{"formula": "cuprite (Cu₂O)", "case": "Cl_O-Cl_O associate, charge -2, atom: Cl with 4 Cu at 2.17 to 2.54 Å and 1 O at 2.77 Å, part of the defect", "xc": "r2SCAN ΔSCF", "remark": "such values missed their lab check, which had only other elements", "Cl 2p core-level binding energy shift relative to substitutional Cl on the O site in charge state +1 [eV]": -4.10, "initial-state contribution to the Cl 2p core-level shift relative to substitutional Cl on the O site in charge state +1 [eV]": -4.08, "core-hole screening contribution to the Cl 2p binding-energy shift with respect to substitutional Cl_O with charge +1 [eV]": -0.02}
{"formula": "4H-SiC", "case": "Cl_C-B_C associate, 4H polytype, charge +2, on the C site with 4 Si at 1.88 to 1.90 Å and the C site with 4 Si at 1.89 Å, atom: Cl with 4 Si at 2.25 to 2.33 Å, part of the defect", "xc": "r2SCAN ΔSCF", "remark": "such values missed their lab check, which had only other elements", "Cl 2p core-level binding energy shift relative to substitutional Cl on the C site in charge state +3 [eV]": -0.38, "initial-state contribution to the Cl 2p core-level shift relative to substitutional Cl on the C site in charge state +3 [eV]": -0.38, "core-hole screening contribution to the Cl 2p binding-energy shift with respect to substitutional Cl_C with charge +3 [eV]": 0.00}
{"formula": "monoclinic ZrO2", "sg": "P21/c", "case": "Cl on O's site next to Nb on Zr's site, charge -2, on the O site with 3 Zr at 2.05 to 2.16 Å, atom: Cl with 3 Zr at 2.45 to 3.27 Å, 1 Nb at 2.46 Å and 8 O at 2.67 to 3.14 Å, part of the defect", "xc": "r2SCAN ΔSCF", "remark": "such values missed their lab check, which had only other elements", "Cl 2p core-level binding energy shift relative to substitutional Cl on the O site in charge state +1 [eV]": -0.95, "initial-state contribution to the Cl 2p core-level shift relative to substitutional Cl on the O site in charge state +1 [eV]": -0.82, "core-hole screening contribution to the Cl 2p binding-energy shift with respect to substitutional Cl_O with charge +1 [eV]": -0.13}